First-principles data

r2SCAN on r2SCAN+rVV10 geometries gives a surface Ni atom (bonded to 4 Si, and to O of the adsorbate; 0.1 Å above the adsorbate-free surface's top heavy atom) beside intact adsorbed HCOOH on clean NiSi(010) slab (Miller indices referred to the Pnma cell with b shortest) (θ = 0.89 nm⁻²) (remark: the thin slab distorts; the surface is metastable, as it has a lower form) a net Bader charge of the nickel atom in the ground state of -0.34 e and a Q_Bader of Ni (final state, incl. core-hole charge) of 0.03 e.